DFT results

With r2SCAN+rVV10, we obtain for ZnCo2S4 in Pmn2_1 a density ρ of 3.88 g cm⁻³, an atomization energy per atom of 3.80 eV per atom and an electronic DOS g(E_F) of 0.493 per eV per atom.
Calculations on CaMnF4 in Cmc2_1 with DFT-PBE yield a density ρ of 3.27 g cm⁻³, an energy relative to competing phases of 74 meV atom⁻¹ and an atomization energy per atom of 4.79 eV per atom.
Calculations on U2WOs2 in Cmcm (spin-restricted) with DFT (r2SCAN) yield a density ρ of 19.68 g cm⁻³, an atomization energy per atom of 7.10 eV per atom and an electronic DOS g(E_F) of 0.609 per eV per atom.
Calculations on Pb3Bi2Ge3O12 apatite with DFT (r2SCAN) yield a density ρ of 7.68 g cm⁻³, an energy relative to competing phases of 20 meV atom⁻¹ and an atomization energy per atom of 4.48 eV per atom.
Calculations on Yb6Ni3Al7O24 in I-43d with r2SCAN+U yield a density ρ of 6.90 g cm⁻³ and an energy relative to competing phases of 45 meV atom⁻¹.
With DFT (r2SCAN), we obtain for V7Al3 in Cm a density ρ of 5.07 g cm⁻³, an atomization energy per atom of 4.60 eV per atom and an electronic DOS g(E_F) of 0.535 per eV per atom.
Calculations on Cs2GaAlH4 in Amm2 with DFT (r2SCAN) yield a density ρ of 3.30 g cm⁻³, an energy relative to competing phases of 14 meV atom⁻¹ and an atomization energy per atom of 2.44 eV per atom.
Calculations on TlCu2NbS4 in Pbcm with r2SCAN+rVV10 yield a density ρ of 5.09 g cm⁻³, an energy relative to competing phases of 0 meV atom⁻¹ and an atomization energy per atom of 4.44 eV per atom.
Calculations on Li3MgNi4O8 in R-3m with DFT (r2SCAN) yield a density ρ of 4.95 g cm⁻³, an energy relative to competing phases of 27 meV atom⁻¹, an atomization energy per atom of 4.65 eV per atom and an electronic DOS g(E_F) of 0.13 per eV per atom.
With r2SCAN+U, we obtain for BaLa3Cr3TiO12 in Pmmm a density ρ of 6.61 g cm⁻³ and an energy relative to competing phases of 26 meV atom⁻¹.
With r2SCAN+U, we obtain for Sr2Fe2O5 in P4/mmm a density ρ of 5.20 g cm⁻³.
With r2SCAN+rVV10, we obtain for AlMoCl6 in C2/m a density ρ of 3.09 g cm⁻³, an energy relative to competing phases of 1 meV atom⁻¹ and an atomization energy per atom of 3.76 eV per atom.